According to optB86b-vdW, Na4CdZnSn2 (C2/m) (remark: doubtful: it includes the strain energy of another functional's geometry) has a formation energy of -0.18 eV atom⁻¹.
In the lab, PbCO3 (Pnma) at ambient pressure shows a band gap of 4.4 eV. At the rev-vdW-DF2 level, lead carbonate (PbCO₃) (Pmmn) (at 4 GPa) shows a calculated smallest valence-to-conduction band gap at the same k-point of 3.748 eV.
At the MACE-MPA-0 (machine-learned potential) level, Pd₈Tl (I4/mmm) shows a V/N of 16.2 A^3/atom.
At the DFT (r2SCAN) level, Ga₈N₂AsP₃Sb₂ (C2) shows an a-axis length of 7.693 Å, a b-axis lattice constant of 10.56 Å, a c-axis lattice parameter of 7.697 Å, a D_calc of 5.296 g/cm^3, a mean nearest-neighbour (NN) spacing of 2.175 Å and a β angle of the conventional unit cell of 90.01 °.
According to HSE03, La₂Rh₄FeBi₃ (P4̄m2) (remark: not the ground state) has a net magnetic moment μ of 0.28 μB/atom.
According to hybrid DFT (HSE06), Ag₂Zn₃Ga₃ (R32) has a calculated Eg of 0.00 eV.
At the DFT (LDA) level, CrNi₃ (Pmmm) (+1.5% biaxial strain in the (001) plane) shows a density of electronic states g(E) within roughly 0.2 eV on either side of the Fermi level of 1.242 states/eV per atom, an average band velocity magnitude at EF of 2.573 10⁵ m/s, a highest spin moment of any atom of 0.001 μB, a strain energy of 7.775 meV/atom and an average in-plane stress (tensile positive) of 7.939 GPa.
At the TM level, TiNiGe (P6̄2m) shows a density of electronic states g(E) within roughly 0.2 eV on either side of the Fermi level of 0.633 states/eV per atom.
At the HLE17 level, 2H-tungsten telluride (P6₃/mmc) shows a calculated smallest valence-to-conduction band gap at the same k-point of 0.956 eV.
At the PET-OMat-S (machine-learned potential) level, Mg₂Ni₃As (R3̄m) shows a lowest optical-branch frequency at the BZ center (negative for an imaginary mode) of 98.31 cm^-1.
At the r2SCAN+D3(BJ) level, Bi₂S₂Te (R3m) shows an electron effective mass of 0.24 m₀.
At the DFT-PBEsol level, La3CuZrS7 (P63) (-2.4% biaxial strain in the (10-10) plane) shows a calculated smallest valence-to-conduction band gap at the same k-point of 1.783 eV.
At the hybrid DFT (HSE06) level, Pb2HgSnTeSe3 (Pm) shows a calculated Eg of 0.00 eV.
At the DFT (LDA) level, Bi₂S₂Se (Pnnm) (remark: doubtful) shows an electron effective mass of 0.16 m₀.
According to rSCAN, Li₂MgI₄ (Cmmm) (remark: doubtful: it includes the strain energy of another functional's geometry) has a formation energy of -1.45 eV atom⁻¹.
According to PET-OMat-S (machine-learned potential), In2AsB2P5 (I-4m2) (remark: doubtful: it relaxed to a cell whose proportions differ from the given one's by over 8%) has a formation energy of 0.14 eV atom⁻¹.